DFT results

We ran r2SCAN meta-GGA on amorphous Mo72Ti16Y12 (remark: a learned potential made the glass; some cells are partly ordered; this method failed its lab check) and found that its thermal conductivity κ at 600 K is 12.2 W/m·K.

We ran r2SCAN meta-GGA on amorphous Zr<sub>80</sub>Ti<sub>20</sub> alloy (at.%) (remark: a learned potential made the glass; this method failed its lab check) and found that its thermal conductivity κ at 600 K is 10.8 W/m·K.

We ran r2SCAN meta-GGA on amorphous Ta56Au35Ti9 (remark: a learned potential made the glass; some cells are partly ordered; this method failed its lab check) and found that its thermal conductivity κ at 600 K is 9.11 W/m·K.

When amorphous W<sub>59</sub>Mo<sub>31</sub>B<sub>10</sub> alloy is calculated with r2SCAN meta-GGA (remark: a learned potential made the glass; some cells are partly ordered; this method failed its lab check), the thermal conductivity κ at 100 K is 2.22 W/m·K, the thermal conductivity κ at 150 K is 3.16 W/m·K, the thermal conductivity κ at 200 K is 4.06 W/m·K, the thermal conductivity κ at 250 K is 4.97 W/m·K, the thermal conductivity κ at 400 K is 7.73 W/m·K and the thermal conductivity κ at 500 K is 9.64 W/m·K.

When amorphous Zr67N33 is calculated with r2SCAN meta-GGA (remark: a learned potential made the glass; some cells are partly ordered; this method failed its lab check), the thermal conductivity κ at 100 K is 1.45 W/m·K, the thermal conductivity κ at 150 K is 2.05 W/m·K, the thermal conductivity κ at 200 K is 2.61 W/m·K, the thermal conductivity κ at 250 K is 3.15 W/m·K, the thermal conductivity κ at 400 K is 4.74 W/m·K and the thermal conductivity κ at 500 K is 5.79 W/m·K.

When amorphous Ni67W17Zr16 is calculated with r2SCAN meta-GGA (remark: a learned potential made the glass; some cells are partly ordered; this method failed its lab check), the thermal conductivity κ at 600 K is 10.2 W/m·K.

We ran r2SCAN meta-GGA on amorphous W<sub>64</sub>Ni<sub>36</sub> alloy (remark: a learned potential made the glass; some cells are partly ordered; this method failed its lab check) and found that its thermal conductivity κ at 100 K is 2.22 W/m·K, its thermal conductivity κ at 150 K is 3.17 W/m·K, its thermal conductivity κ at 200 K is 4.08 W/m·K, its thermal conductivity κ at 250 K is 4.98 W/m·K, its thermal conductivity κ at 400 K is 7.67 W/m·K and its thermal conductivity κ at 500 K is 9.48 W/m·K.

When amorphous Cu<sub>70</sub>Zr<sub>18</sub>Si<sub>12</sub> alloy is calculated with r2SCAN meta-GGA (remark: a learned potential made the glass; this method failed its lab check), the thermal conductivity κ at 600 K is 9.78 W/m·K.